Computed values

When Hf5Fe4Zn [P4/mmm] is calculated with PBEsol, the volume is 15 Å³ per atom. When the YMnFeGe₂(100) surface [I4̄m2] (7.8 Å film) is calculated with HSE06 (remark: doubtful: it includes the strain energy of another functional's geometry), the surface energy is 1.7 J/m². We ran MVS on the (100) surface of PtGaSi [P4/nmm] (10.3 Å film) and found that its computed band gap is 0.0 eV. When the SrIrNiZn(112̄0) surface [R3m] (6.3 Å film) is calculated with r²SCAN, the work function is 3.7 eV.